Q: What does ωB97M-V//r²SCAN+rVV10 give for HfCl$_{4}$ adsorbed on a bare InP(110) slab (coverage 0.68 per nm², intact) (remark: the same calculation in r2SCAN+rVV10 missed its lab check)?
A: The E$_{ad}$ (negative values indicate attraction to the surface) is -1.59 eV.

Q: What does DFT-r2SCAN give for an O atom (bonded to 2 Ga and 1 Zn; 3.49 Å from the defect) at an O vacancy (charge +2; the missing O was bonded to 1 Ga and 2 Zn; nearest metals Zn at 2.0 Å, Zn at 2.0 Å, Ga at 2.6 Å, Ga at 2.9 Å and In at 3.7 Å) in glassy InGaZnO$_{4}$ (remark: such values missed their lab check; a learned potential made the glass; includes a lasting rearrangement of the glass)?
A: The ¹⁷O QCC (C_Q) is 4.61 MHz and the EFG asymmetry parameter η is 0.71.

Task: estimate the r²SCAN+rVV10 result for one NO molecule on free-standing monolayer h-BN with a triangular nine-atom hole (six B and three N) whose 9 rim atoms each carry one H (in its physisorption well on the way in).
Answer: center-of-mass height h$_{COM}$ measured from the sheet midplane 2.86 angstrom, lateral distance of the center of mass from the defect center 1.87 angstrom, angle between the line from the molecule's N to its O and the normal that points away from the sheet 34 degrees, atoms-in-molecules (AIM) net charge of the molecule -0.03 e, shortest distance from the molecule's N to the sheet's N 2.91 Å and nearest N–H distance (N in the molecule, H in the sheet) 2.58 angstrom

Task: estimate the dielectric-dependent range-separated hybrid r²SCAN result for complex of W_Mo and a nearby H adatom in unsupported monolayer 2H-MoS$_{2}$ (remark: such values missed their lab check).
Answer: transition level ε(+/0) measured from the VBM 1.49 eV, transition level ε(+/0) measured down from the CBM 1.27 eV, ε(+1/0) − E$_{vac}$ -5.17 eV, transition level ε(0/-) measured from the VBM 2.39 eV, transition level ε(0/-) measured down from the CBM 0.37 eV and ε(0/-1) − E$_{vac}$ -4.27 eV

Q: What does HSE06 (relaxed in HSE06) give for interstitial H in amorphous In-Ga oxide (In:Ga = 1:2) (180-atom sample no. 6) (remark: a learned potential made the glass; the activation energy is too high, to judge by measurements)?
A: The long-range migration enthalpy E$_{m}$ from the ground-state site, q = +1 is 1.25 eV.

Task: estimate the rev-vdW-DF2 result for substrate-free 1L black phosphorus (phosphorene) with one adsorbed Ag atom.
Answer: favored charge state with the Fermi energy at the gap centre 0.00 e

Q: What does LAK on r²SCAN geometries give for an O atom (bonded to 3 In and 1 Ga; to 2 In and 1 Ga without the defect; 3.10 Å from the defect) at an O vacancy holding one H (charge +1; as H on metal; the missing O was bonded to 4 In; nearest metals In at 2.0 Å, In at 2.1 Å, In at 2.2 Å, In at 2.8 Å and In at 3.7 Å) in a-InGaZnO (In:Ga:Zn = 4:1:1) (remark: such values missed their lab check; a learned potential made the glass)?
A: The ¹⁷O QCC (C_Q) is 2.59 MHz.

Task: estimate the r²SCAN+rVV10 result for amorphous SiO$_{2}$ bearing 4.1 OH per nm², with adsorbed TaCl$_{5}$ (coverage 0.69 per nm², intact) (remark: one small patch, and a learned potential made the glass; the surface is metastable, as it has a lower form).
Answer: shortest Ta_ads–O_surf bond distance 2.24 angstrom, d$_{min}$(H···Cl) for O-H···Cl hydrogen bonds donated by the surface 2.36 angstrom and largest change in Ta-Cl bond length on adsorption 0.096 angstrom

Q: What does ωB97M-V/C-PCM//B3LYP-D4 give for the aqueous oxidation of the Si-H bond of Si(SiH3)3-H (a cluster model of silicon) by H2SO5 (3 further explicit waters, etchant at 1 mol/L, its parts already together, one-step oxidation) (remark: this method missed its lab check; B3LYP-D4 and ωB97M-V disagree, so the saddle may be misplaced; probably too high, as this functional overestimates saddles with a long O-O bond)?
A: The largest free energy barrier at 25 °C measured from the reactants or any preceding minimum is 148.9 kJ mol⁻¹ and the log10 k (Eyring, per bond, k in s⁻¹, 25 °C, 1 M preassociated etchant) is -13.3.

Q: What does DFT-r2SCAN give for an O atom (bonded to 1 In, 1 Ga and 2 Zn at 1.97 to 2.27 Å) in a-InGaZnO (In:Ga:Zn = 1:3:6) (defect-free, quenched sample 3) (remark: such values missed their lab check; a learned potential made the glass)?
A: The ¹⁷O QCC (C_Q) is 1.96 MHz and the EFG asymmetry parameter η is 0.73.

Task: estimate the DFT-PBEsol result for the (221)[1$\bar{1}$0] Σ9 symmetric tilt grain boundary in fcc copper (remark: the same calculation in r2SCAN missed its lab check).
Answer: excess energy of the grain boundary per unit area 0.931 J/m2

Task: estimate the LAK on r²SCAN geometries result for an O atom (bonded to 2 Ga and 2 Zn; 3.89 Å from the defect) at interstitial H (charge +1; as a hydroxyl; nearest metals Ga at 2.4 Å, Zn at 2.4 Å, Zn at 2.4 Å, Zn at 2.7 Å and Zn at 2.9 Å) in non-crystalline Ga-Zn oxide of metal composition Ga:Zn = 1:2 (remark: such values missed their lab check; a learned potential made the glass; includes a lasting rearrangement of the glass).
Answer: ¹⁷O QCC (C_Q) -0.53 MHz

Q: What does DFT-HSE06 give for an O vacancy near the interface of amorphous HfO2 on amorphous InGa3Zn2O8 (4.4 Å into the amorphous HfO2 from interface 1, at a site bonded to 3 Hf, Fermi level at the VBM of amorphous InGa3Zn2O8, against O2 molecules) (remark: one site in one model; not checked against measurements)?
A: The formation energy, charge state +1 is 1.98 eV and the formation energy, charge state 0 is 6.48 eV.

Q: What does HSE06-D3//r²SCAN+rVV10 give for GaMe3 adsorbed on hydroxylated β-Ga2O3(010), with 5.8 terminal OH and 5.8 bridging OH per nm² (coverage 0.73 per nm², intact) (remark: not checked against measurements)?
A: The E$_{ad}$ (negative values indicate attraction to the surface) is -1.08 eV.

Task: estimate the ωB97M-V//r²SCAN+rVV10 result for atomic F adsorbed on hydroxylated rutile SnO2(110), with 4.7 terminal OH and 4.7 bridging OH per nm² (coverage 0.78 per nm², reacted: HF (with H from the surface, unbound)) (remark: not checked against measurements; depends on the slab's thickness; other products may be lower).
Answer: ΔE$_{ads}$, reactive, from the gas phase (exothermic < 0) -1.10 eV

Q: What does transition-state theory on r²SCAN+rVV10 give for the reaction Si-N + H2S → Si-SH + H-N of one molecule with one Si-N bond in Si$_{3}$N$_{4}$ with an amorphous structure (at one 1.65 Å bond picked as typical, with the attacked Si bonded to 4 N, and the leaving N to 2 Si at an angle of 129° to the bond) (remark: not checked against measurements; a learned potential made the glass; other bonds change too; the highest of 2 saddles; the attacked bond doesn't fully break; the search may have missed a lower form; no tunnelling or back reaction)?
A: The log10(A/s⁻¹) at 25 °C (ZPE term included in A) is 13.0, the log₁₀ k (k in s⁻¹, from the reactant complex, 400 °C) is 7.4, the reaction rate per bond at 400 °C in equilibrium with a gas reservoir at 1 bar (log10 of the value in s⁻¹) is -32.8, the log10(A/s⁻¹) at 400 °C (ZPE term included in A) is 12.8, the log₁₀ k (k in s⁻¹, from the reactant complex, 900 °C) is 9.6 and the reaction rate per bond at 900 °C in equilibrium with a gas reservoir at 1 bar (log10 of the value in s⁻¹) is -17.2.

Q: What does harmonic transition-state theory on optB88-vdW//rev-vdW-DF2 give for the elementary step COH* → OH* + C* on IrAl(110) with mixed Al/Ir termination (remark: the same calculation in rev-vdW-DF2 missed its lab check on barriers)?
A: The log10 of the forward rate constant in s⁻¹ at 200 °C is 3.9, the log10 of the forward rate constant in s⁻¹ at 300 °C is 5.4, the log10 of the forward rate constant in s⁻¹ at 400 °C is 6.5 and the log10 of the backward rate constant in site⁻¹ s⁻¹ at 300 °C and unit coverages is 7.6.

Q: What does PBEsol on HSE06 geometries give for the C$_{i}$–N$_{i}$ center in Si (charge 0, spin 1/2, about Cs symmetry, nucleus: Si with 1 N at 1.74 Å, 1 C at 1.84 Å and 3 Si at 2.32 to 2.50 Å, 1.84 Å from the atom with the most spin, mean of 2 alike)?
A: The spin density integrated over the atom's Voronoi cell is 0.019 electrons.

Task: estimate the RPBE//rev-vdW-DF2 result for the reaction Ti(N(CH3)2)2* + H* → Ti(N(CH3)2)* + HN(CH3)2* on Si/Ti-terminated C54-TiSi2(131) (axes a < b < c) (remark: this method puts whole depositions too far uphill).
Answer: reaction energy relative to isolated adsorbed species, without coadsorbate interactions 0.63 eV

Q: What does rev-vdW-DF2 give for the CH$_{2}$C + O → CHC + OH reaction with all species adsorbed on Mo(110) (remark: this method missed its lab check; only an estimate, as no saddle converged)?
A: The activation energy relative to the separately adsorbed reactants is 1.04 eV.

Task: estimate the scalar-relativistic r²SCAN result for an isolated pair of neutral Mn and Rh atoms (lowest electronic state found, spin-unrestricted).
Answer: ⟨S^2⟩ at 0.25 Å separation 2.00, ⟨S^2⟩ at 0.3 Å separation 0.00, ⟨S^2⟩ at 0.35 Å separation 0.00, ⟨S^2⟩ at 0.4 Å separation 2.01, ⟨S^2⟩ at 0.45 Å separation 2.01 and ⟨S^2⟩ at 0.5 Å separation 2.01

Task: estimate the scalar-relativistic PBE0 result for an isolated system of one neutral cobalt atom and one neutral yttrium atom (lowest electronic state found, relative to the separate atoms) (remark: not checked against measurements).
Answer: potential energy of interaction with the atoms 2 Å apart -1.170 eV

Task: estimate the rev-vdW-DF2 result for O substituting for one Si atom at a depth of 4.1 Å in Si-terminated NbSi$_{2}$(10$\bar{1}$2) (O relaxes off the site).
Answer: height of O relative to the top atomic plane of the clean surface -3.16 angstrom, displacement Δr of O from its nominal lattice site 1.24 angstrom, shortest O–Si distance 1.79 angstrom, shortest O–Nb distance 2.02 angstrom, QTAIM charge of O -1.37 e and maximal displacement magnitude among host atoms 0.21 angstrom

Task: estimate the detailed balance with unit sticking on r²SCAN+rVV10//rev-vdW-DF2 result for AlH(CH$_{3}$)Cl(ads) on Al$_{3}$Sc(111) with Al/Sc termination (remark: the same calculation in rev-vdW-DF2 missed its lab check on binding energies; some starts fell apart, so it may be short-lived).
Answer: common logarithm of the desorption rate coefficient k$_{des}$ in s⁻¹ at 200 °C -2.0, common logarithm of the desorption rate coefficient k$_{des}$ in s⁻¹ at 300 °C 1.3 and common logarithm of the desorption rate coefficient k$_{des}$ in s⁻¹ at 400 °C 3.6

Task: estimate the r²SCAN+rVV10 result for Y-P co-doped m-HfO$_{2}$ (P21/c), 9.38 cat% Y and 9.38 cat% P (stress-free, one quasi-random Hf26Y3P3O64 cell) (remark: not checked against measurements).
Answer: shortest pseudocubic lattice parameter 5.145 angstrom, intermediate pseudocubic lattice parameter 5.192 angstrom and longest cell edge in the pseudocubic setting 5.361 angstrom

Q: What does ωB97M-V with measured sublimation enthalpies and rev-vdW-DF2's formation energy of the solid give for the reaction MoOCl4(g) + 7/2 SiH2I2(g) → MoSi2(s) + 5/6 SiCl4(g) + 2/3 SiClI3(g) + H2O(g) + 5 HI(g) (remark: this method missed its lab check)?
A: The ΔH(298 K) of reaction is -2.98 eV.

Q: What does ωB97M-V/SMD//B3LYP-D4 with 12 explicit outer waters give for aqueous [CrOF4(OH)]⁻ (octahedral, singlet) (remark: a relaxation didn't converge; a species often fell apart among outer waters)?
A: The total outer-water charge (IAO) is -0.25 e.

Task: estimate the HSE06 (partly with r²SCAN force constants) + T-matrix and Boltzmann transport result for Er on Si's site in zinc-blende GeSi in F-43m (ordered model, charge +1, Er relaxed off the site, no free-carrier scattering, 1e20 defects/cm³) (remark: the same calculation in r2SCAN missed its lab check on dopants that give free carriers; rough, as its electronic state depends on the k-points; the real, disordered material conducts heat much less well).
Answer: κ$_{lat}$ at room temperature with boundary scattering (L = 20 nm) 6.34 W/(m K), κ$_{lat}$ at room temperature with boundary scattering (L = 100 nm) 10.7 W/(m K) and κ$_{lat}$ at room temperature with boundary scattering (L = 1000 nm) 14.8 W/(m K)

Q: What does RPBE on rescaled PBEsol geometries give for the close-packed A-type step (square microfacet) on the N-terminated (111) surface of cubic TiN in Fm$\bar{3}$m, no. 225 (unreconstructed, one layer high, from the vicinal (112) surface with terraces 6.9 Å wide, lowest-energy edge termination in PBEsol at midway chemical potentials, whose least coordinated atom is N with 3 neighbours, with 0.33 fewer N atoms per period than the crystal and its terraces would have) (remark: the same calculation in r2SCAN+rVV10 missed its lab check; the unreconstructed terrace may be unstable against steps)?
A: The ledge energy per edge period with μ at the mean of its pure-element bounds is -734 meV, the ledge energy per unit length at the centre of the chemical potential window set by the pure elements is -242.6 meV/Å, the step formation energy per period in the Ti-rich limit (μ_Ti of pure Ti) is -1246 meV and the step formation energy per period in the N-rich limit (μ_N of pure N) is -223 meV.

Task: estimate the harmonic transition-state theory on optB88-vdW//rev-vdW-DF2 result for the reaction Co(iPr-amd)2* + O* → Co(CH3CH(CH2)NC(CH3)NCH(CH3)CH3)(iPr-amd)* + OH* on Co(0001) (iPr-amd: N,N'-diisopropylacetamidinate) (remark: the same calculation in rev-vdW-DF2 missed its lab check on barriers; the barrier may be far too high, as the path may not begin at the reactant's lowest pose).
Answer: log₁₀(k$_{1}$/s⁻¹), forward step, per site with θ = 1 for each adsorbed reactant, T = 200 °C -8.2, log₁₀(k$_{1}$/s⁻¹), forward step, per site with θ = 1 for each adsorbed reactant, T = 300 °C -4.8, log₁₀(k$_{1}$/s⁻¹), forward step, per site with θ = 1 for each adsorbed reactant, T = 400 °C -2.5 and log10 of the backward rate constant in site⁻¹ s⁻¹ at 300 °C and unit coverages -4.3

Q: What does DFT-PBEsol give for tetragonal (P42/nmc) ZrO2 with Cd on 3.12% of the cation sites and compensating vacancies on 1.56% of the O sites (stress-free, one quasi-random Zr31CdO63 cell) (remark: not checked against measurements)?
A: The shortest pseudocubic lattice parameter is 5.076 angstrom, the intermediate pseudocubic lattice parameter is 5.076 angstrom and the longest cell edge in the pseudocubic setting is 5.174 angstrom.

Task: estimate the BEEF-vdW on rescaled rev-vdW-DF2 geometries result for a single F-for-Si substitution 2.1 Å under the terminating Sc plane of ScSi(010) (axes c < a < b, F relaxes off the site) (remark: the same calculation in rev-vdW-DF2 missed its lab check on pure metals).
Answer: E$_{f}$(F_Si) vs. HF(g) − 0.5 H$_{2}$(g) and solid Si 0.17 eV and E$_{seg}$ (vs. equivalent site 5.4 Å deep, negative when this site is preferred) -0.16 eV